Computed values

r2SCAN predicts that ZrMoN2 [R-3m, #166] has a bulk modulus of 295 GPa.

HSE06 predicts that LiHf2N3 [Immm, #71] has a theoretical least direct gap of 1.83 eV and a theoretical band gap with spin-orbit coupling of 1.55 eV.

r2SCAN predicts that Sc5Co2Ir [I4/mcm, #140] has a density of 6.03 g/cm³, an energy above competing phases of 66 meV/atom, a cohesive energy of 5.02 eV/atom and a states at Fermi level of 0.64 per eV per atom.

the study of a defect (r2SCAN+rVV10, against HSE06's band edges) predicts that In incorporated on the Ge sublattice in Ge4SeS3 [P-1, #2] has a defect's formation energy in mid-gap, under the growth that favours it of 0.66 eV.